DFT results

SiO2 (amorphous, surface OH: 4.1 nm⁻²), band of the Hf-O stretch of OH bonded to Hf (the lower in wavenumber of 2 such; one mode per cell) at the reacting site before the step O-H* + O-Hf(OH)3* → (O)2Hf(OH)2* + H2O (earlier: HfCl4 binds at O-H and loses Cl as HCl, then H2O replaces the grafted group's Cl with OH, releasing HCl (three times)), simulation cell of 1.5 nm²
functional: DFT (PBEsol)
remark: such values missed their lab check in r2SCAN+rVV10; one small patch, and a learned potential made the glass
wave number (harmonic): 567 cm⁻¹